First-principles data

Formula  Case  Functional  Remark  Result
amorphous gallium zinc oxide with an atomic Ga:Zn ratio of 1:2  Zn atom (bonded to 4 O; 2.62 Å from the defect) at an O vacancy holding two H (charge +2; as one H on metal and a hydroxyl; the missing O was bonded to 2 Ga and 1 Zn; nearest metals Ga at 1.9 Å, Ga at 1.9 Å, Ga at 2.9 Å, Zn at 3.0 Å and Zn at 3.3 Å)  LAK on r²SCAN geometries  such values missed their lab check; a learned potential made the glass; the sign means little, as η is near 1  zinc-67 quadrupolar coupling C_Q 28.5 MHz
a-In–Ga–Zn–O with cation ratio In:Ga:Zn = 2:3:1  Zn atom (bonded to 4 O; 3.24 Å from the defect) at an O vacancy (charge +2; the missing O was bonded to 2 Ga and 1 Zn; nearest metals Zn at 2.2 Å, In at 2.5 Å, Ga at 2.7 Å, Ga at 3.0 Å and Zn at 3.2 Å)  LAK on r²SCAN geometries  such values missed their lab check; a learned potential made the glass  zinc-67 quadrupolar coupling C_Q -25.3 MHz
a-In–Ga–Zn–O with cation ratio In:Ga:Zn = 2:1:3  Zn atom (bonded to 4 O; 3.97 Å from the defect) at an O vacancy holding two H (charge 0; as two H on metals; the missing O was bonded to 3 In and 1 Zn; nearest metals In at 2.0 Å, In at 2.1 Å, Zn at 2.5 Å, In at 2.6 Å and Zn at 3.2 Å)  DFT (r2SCAN)  such values missed their lab check; a learned potential made the glass  zinc-67 quadrupolar coupling C_Q -26.0 MHz; asymmetry parameter of the nuclear quadrupole interaction 0.77
low-density amorphous InGaZnO4 (5.53 g/cm³)  Zn atom (bonded to 5 O; 3.67 Å from the defect) at interstitial H (charge +1; as a hydroxyl; nearest metals Ga at 2.3 Å, Zn at 2.4 Å, Zn at 2.5 Å, Zn at 2.5 Å and Ga at 2.9 Å)  LAK on r²SCAN geometries  such values missed their lab check; a learned potential made the glass  zinc-67 quadrupolar coupling C_Q -27.5 MHz